{"compound": "Pd7GeSb2", "space_group": "I4/mmm, no. 139", "method": "r2SCAN meta-GGA", "electrons per atom (filled shells, Pd 4d)": 9.3, "band centre from the Fermi level (filled shells, Pd 4d) [eV]": -3.30, "electrons per atom (filled shells, Ge 4s)": 1.5, "band centre from the Fermi level (filled shells, Ge 4s) [eV]": -8.97, "electrons per atom (filled shells, Ge 4p)": 2.6, "band centre from the Fermi level (filled shells, Ge 4p) [eV]": -4.47}
{"compound": "Cu3K2FrAs2", "space_group": "R-3m, no. 166", "method": "r2SCAN+rVV10", "mean Bader basin volume (Fr) [Å³]": 39.4, "mean Bader basin volume (K) [Å³]": 20.6, "mean Bader basin volume (Cu) [Å³]": 20.0, "mean Bader basin volume (As) [Å³]": 32.8}